Computed values

- ordered Hf0.5Ti1.5CAs (P3m1): OFR2 (remark: doubtful: it includes the strain energy of another functional's geometry) E_f -1.03 eV per atom
- PdNi2InSb (P3m1): RPA@r²SCAN (remark: doubtful: it includes the strain energy of another functional's geometry) E_f -0.26 eV per atom
- TiVS2Se2 (P-3m1): revTPSS (remark: doubtful: it includes the strain energy of another functional's geometry) E_f -1.04 eV per atom
- Zr3W2 (I4/mmm): revTPSS (remark: doubtful: it includes the strain energy of another functional's geometry) E_f 0.23 eV per atom
- NbFe2In (Fm-3m): revTPSS E_f -0.02 eV per atom
- chalcopyrite ZnSnP2 (I-42d): HSE06 E_f -0.26 eV per atom; vs experiment: formation enthalpy -86.6 kJ/mol
- hexagonal cobaltous sulfide: mBEEF E_f -0.31 eV per atom; vs experiment: formation enthalpy -19.3 kcal/mol (298 K)
- ordered Sc0.5Ga0.25Al0.25N (P4mm): r2SCAN E_f -1.43 eV per atom